Calculated properties

Calculations on the (010) surface of AgTlSe (Pnma) (4.7 Å film) with GGA-PBE yield a surface energy of 0.15 J/m². Calculations on the (11-20) surface of AgCuAl2 (R3m) (7.2 Å film) with GGA-PBEsol (remark: doubtful: it includes the strain energy of another functional's geometry) yield a surface energy of 1.36 J/m². With PW91, we obtain for the (110) face of niningerite (MgS) (film 11.0 angstroms in thickness) (remark: doubtful: it includes the strain energy of another functional's geometry) a surface energy of 0.89 J/m². Calculations on the (100) surface of TiPdSi2 (Pmn21) (7.8 Å film) with GGA-PBEsol yield a surface energy of 1.37 J/m². With BLYP, we obtain for the (110) face of zircon-type LuVO4 (film 7.5 angstroms in thickness) (remark: doubtful: it includes the strain energy of another functional's geometry) a surface energy of 0.69 J/m². With SevenNet-l3i5 (machine-learned potential), we obtain for the (11-20) face of rhombohedral ScAlO3 (No. 148) (film 7.5 angstroms in thickness) a surface energy of 1.38 J/m². With GGA-PBE, we obtain for the (001) face of cubic CoPd (No. 227) (film 3.8 angstroms in thickness) a surface energy of 1.70 J/m². Calculations on the (110) face of tetragonal BeZnSe2 (No. 122) (film 9.7 angstroms in thickness) with PET-MAD-S 1.6 (machine-learned potential) yield a surface energy of 0.49 J/m².